tetragonal HfVO4 (I-4m2), -3% biaxial strain in the (001) plane by PET-OMat-S (machine-learned potential) → volume 12.6 Å³/atom